First-principles data

According to r2SCAN, Sb at the Σ7 (21-30)[0001] symmetric tilt grain boundary in hcp Ru (substituting for Ru 1.1 Å from the boundary plane, one solute atom per 0.61 nm²) (remark: this method missed its lab check) has a solute segregation energy, referenced to a substitutional site in bulk Ru (negative values favour segregation) of -0.99 eV.